{"formula": "Ti2Se3", "sg": "R-3", "case": "Sn substituting for Ti (site 3 of 3), 25% Sn", "xc": "DFT (PBEsol)", "remark": "doubtful: the average over energy may be far from the value at the Fermi level itself, and can even change the other way", "density of states within about 0.4 eV of the Fermi energy [states/eV per atom]": 0.669}